1. V2PtS4Se2 (C2/m): rVV10 (remark: without LO-TO splitting) highest-frequency Γ mode without LO–TO splitting 380 cm^-1
2. AcCsSeTe (R3m): GGA-PBEsol cell volume per atom 40.7 Å3/atom
3. In3BN2P2 (P-4m2), (001) in-plane biaxial strain of +1.5%: HISS+SOC (remark: doubtful) calculated minimum direct energy gap 0.213 eV
4. ordered In0.6Al0.4P0.4Sb0.6 (R3m), (0001) in-plane biaxial strain of +3%: LDA strain-induced change in total energy 18.00 meV/atom, average in-plane normal stress (+ tensile, − compressive) 3.292 GPa
5. HfZrO4 (I-4m2), -1.5% biaxial strain in the (001) plane: GGA-PBEsol lowest q = 0 optical phonon frequency ν_opt (minus sign if imaginary) 109.3 cm^-1, mean κ_lat (T = 300 K) 8.360 W/(m K), basal-plane (⊥ c) lattice thermal conductivity at T = 300 K 10.47 W/(m K), c-axis component of the lattice thermal conductivity tensor at 300 K 4.136 W/(m K), orientation-averaged phonon thermal conductivity at 300 K for isotopically pure material 8.395 W/(m K)
6. ordered NbSi0.5Ge0.5Se (P-4m2): r2SCAN+D3(BJ) theoretical density 6.622 g/cm³, mean nearest-neighbour (NN) spacing 2.608 Å, average distance from Si to its 8 nearest neighbors 2.551 Å, average distance from Ge to its 8 nearest neighbors 2.551 Å
7. GaPdLi2 (F-43m): rSCAN N(E) within ~0.2 eV of EF 0.345 states/eV per atom, mean Fermi velocity ⟨vF⟩ 9.038 10⁵ m/s
8. InSc2LaN4 (P4/mmm): r²SCAN enthalpy of formation -1.22 eV/atom
9. NbLiO2 (R3m): vdW-DF3-opt2 calculated E_gap 1.67 eV
10. ZnHg2PbTe3S (Pmm2): SCAN calculated E_gap 0.53 eV
11. SnIn2STe2 (P3m1), at the lattice parameters of In2GeSTe2: SOGGA11 (remark: doubtful: it relaxed to a cell whose proportions differ from the given one's by over 8%) N(E) within ~0.2 eV of EF 0.462 states/eV per atom
12. Al2Ga3InSb6 (Cm): r²SCAN theoretical density 5.102 g/cm³, mean nearest-neighbour (NN) spacing 2.671 Å, cell parameter a 22.86 Å, unit-cell parameter b 4.399 Å, c 7.610 Å, conventional unit-cell parameter β 109.4 deg
13. AlGa2P2As (Cm), +1.6% uniaxial strain parallel to [100]: PET-OMAD-S (machine-learned potential) cell volume per atom 21.2 Å3/atom
14. BaCaW2O8 (I-4): r²SCAN enthalpy of formation -2.84 eV/atom
15. Ru6Ti2B (Fm-3m): r²SCAN λep 1.452, average distance an electron travels between collisions at 300 K 1.976 nm
16. WSc5YO12 (P1), (001) in-plane biaxial strain of +1%: HSE06 calculated minimum direct energy gap 4.764 eV